Computed values

Formula	Symmetry	System	Method	Remark	Result
hexagonal Pb3S2Te	P6_3mc	-	MGGAC	-	theoretical direct gap Eg,dir 2.026 eV
Sr2OTe	P4/nmm	at 2 GPa	GW (G0W0 from PBEsol)	-	theoretical electronic band gap 3.06 eV
TiS2	R-3m	at 2 GPa	rev-vdW-DF2	-	near-Fermi-level density of states (DOS, window half-width ≈ 0.2 eV) 0.205 states/eV per atom; mean magnitude of the group velocity on the Fermi surface 3.380 10⁵ m/s
ZnSb2Te	R3m	-	r2SCAN+D3(BJ)	without LO-TO splitting	highest Γ-point phonon frequency 203 cm⁻¹
C3H12AlN	R3m	at 1 GPa	r2SCAN+D3(BJ)-ATM	doubtful	conduction-band effective mass 1.63 m_e
NaAuCl4	C2/c	-	PBEsol	-	conduction-band effective mass 1.47 m_e
tetragonal Np2Pd2In	P4/mbm	-	CHGNet 0.3.0 (machine-learned potential)	not the ground state; doubtful: it relaxed to a cell whose proportions differ from the given one's by over 8%	bulk elastic modulus 93 GPa
trigonal Ca3MnBi2O9	P-3m1	-	PBEsol	-	theoretical electronic band gap 0.00 eV